First-principles data

Within DD-RSH-CAM, Ga on Al's site in α-Al2O3 (R-3c) (remark: the host's gap may be too wide) is found to have a charge-state transition level (2−/0) referenced to the VBM of 8.92 eV and a charge-state transition level (2−/0) under the CBM of 1.06 eV.

free-standing 2H-MoS2 monolayer with Mo replacing one S atom and a neighbouring S atom missing from the same plane was studied in r2SCAN+rVV10 + spin-orbit coupling (remark: such values missed their lab check), where its charge-state transition level (0/+) referenced to the VBM equals 0.29 eV, its charge-state transition level (0/+) under the CBM equals 1.44 eV, its vacuum-aligned ε(+1/0) equals -5.83 eV, its charge-state transition level (−/0) referenced to the VBM equals 1.38 eV, its charge-state transition level (−/0) under the CBM equals 0.35 eV and its vacuum-aligned ε(0/-1) equals -4.74 eV.

Within HSE, S on Si's site next to interstitial C in diamond cubic Si (Fd-3m) (net spin 1 μB at charge +1 and 0 μB at charge 0) (remark: the same atoms are lower as another defect) is found to have a charge-state transition level (0/+) referenced to the VBM of 0.17 eV and a charge-state transition level (0/+) under the CBM of 0.97 eV.

Within HSE, the K interstitial in quartz (SiO2) (P3221) (total magnetization (μB): 1 for q = 0, 0 for q = -1, metastable minimum for q = -1) (remark: one charge is never the lowest (negative U)) is found to have a charge-state transition level (−/0) referenced to the VBM of 7.04 eV and a charge-state transition level (−/0) under the CBM of 0.78 eV.

Sc on Hf's site in HfO2 (Pca21) was studied in DD-RSH-CAM (remark: less sure for a partly filled d or f shell; this method missed its lab check), where its charge-state transition level (−/+) referenced to the VBM equals 1.71 eV and its charge-state transition level (−/+) under the CBM equals 5.39 eV.

Within r2SCAN with HSE06 band edges, Ir incorporated on the Ta sublattice in B-Ta2O5 (remark: spin-orbit coupling matters here, and is left out; less sure for a partly filled d or f shell; the carriers may be the host's own; a charge may not be stable; the host's gap is unsure) is found to have a charge-state transition level (3+/4+) referenced to the VBM of 0.42 eV and a charge-state transition level (3+/4+) under the CBM of 4.32 eV.

The H interstitial in wurtzite AlN was studied in HSE (remark: the host's gap may be too narrow), where its charge-state transition level (−/+) referenced to the VBM equals 3.22 eV and its charge-state transition level (−/+) under the CBM equals 2.37 eV.

Al incorporated on the Zr sublattice in HfZrO4 (Cmmm) was studied in HSE (remark: a charge may not be stable; the host's gap may be too narrow; not checked against measurements), where its charge-state transition level (2+/3+) referenced to the VBM equals 0.42 eV, its charge-state transition level (2+/3+) under the CBM equals 4.90 eV, its charge-state transition level (+/2+) referenced to the VBM equals 0.62 eV and its charge-state transition level (+/2+) under the CBM equals 4.70 eV.

Within r2SCAN with HSE06 band edges, the Ag interstitial in ZnInGaO4 (R3m) (remark: a lower state may be missing; less sure for a partly filled d or f shell; the host's gap may be too narrow) is found to have a charge-state transition level (+/2+) referenced to the VBM of 0.90 eV and a charge-state transition level (+/2+) under the CBM of 2.13 eV.

In experiments on SiC (6H, P63mc), the defect level above the valence band is 0.78 eV (for Er, donor, DLTS). Within r2SCAN with HSE06 band edges, Er incorporated on the C sublattice in β-SiC (remark: a lower state may be missing; a charge may not be stable; this method missed its lab check; 4f levels left out) is found to have a charge-state transition level (+/2+) referenced to the VBM of 1.77 eV, a charge-state transition level (+/2+) under the CBM of 0.45 eV, a charge-state transition level (0/+) referenced to the VBM of 1.89 eV and a charge-state transition level (0/+) under the CBM of 0.34 eV.

The Ru interstitial in wurtzite BeO (P63mc) was studied in r2SCAN with HSE06 band edges (remark: a lower state may be missing; less sure for a partly filled d or f shell; the host's gap may be too narrow), where its charge-state transition level (0/+) referenced to the VBM equals 5.90 eV, its charge-state transition level (0/+) under the CBM equals 3.66 eV, its charge-state transition level (−/0) referenced to the VBM equals 6.37 eV, its charge-state transition level (−/0) under the CBM equals 3.20 eV, its charge-state transition level (2−/−) referenced to the VBM equals 7.11 eV and its charge-state transition level (2−/−) under the CBM equals 2.46 eV.

Within r2SCAN+rVV10 + spin-orbit coupling, N on S's site beside a vacancy of S in the same plane in free-standing monolayer 2H-WS2 (remark: such values missed their lab check) is found to have a charge-state transition level (0/+) referenced to the VBM of -0.32 eV, a charge-state transition level (0/+) under the CBM of 2.03 eV, a vacuum-aligned ε(+1/0) of -6.04 eV, a charge-state transition level (−/0) referenced to the VBM of 0.59 eV, a charge-state transition level (−/0) under the CBM of 1.12 eV and a vacuum-aligned ε(0/-1) of -5.13 eV.